Simulation summary

Crystal; Space group; Case; Functional; Remark; ρλ product along [001] [10⁻¹⁶ Ω m²]
Ga5Si; P-62m; same cell size and shape as Al5Si; r2SCAN; doubtful; 4.670
CaCu2Zn2; I4/mmm; -; PBEsol; -; 13.39
Ag2ZnCa3; P4/mmm; -; r2SCAN; -; 10.21
Mo2Nb3; I4/mmm; -; r2SCAN; -; 8.972
Al3NiCoRu; P4mm; +2% (001) biaxial strain; r2SCAN; doubtful; 27.45
NbAuAl; P63/mmc; -; r2SCAN; -; 12.40
CaPtSi; P4/nmm; -; r2SCAN; -; 39.34
SrMg2Zn2; I4/mmm; -; PBEsol; -; 10.62